{"compound": "AlGaInP3", "space_group": "P3m1", "system": "started as P3m1 (form 2)", "method": "SevenNet-0 (machine-learned potential)", "energy relative to the P3m1 (form 1) structure [meV/atom]": 0.380}